Calculated properties

Task: estimate the GAM result for VSiP [P4/nmm].
Answer: DOS within ~0.2 eV of EF 0.188 states/eV per atom, Voigt–Reuss–Hill shear modulus 146.6 GPa, VRH Young's modulus 353.4 GPa, elastic stiffness constant C11 362.4 GPa, elastic stiffness constant C12 154.7 GPa and elastic stiffness constant C13 63.56 GPa